Q: What does r2SCAN meta-GGA give for monoclinic Ba₃O₆Rh in #12 (remark: not the ground state)?
A: The mean distance from the Rh site to its 6 nearest neighbours is 1.933 Å.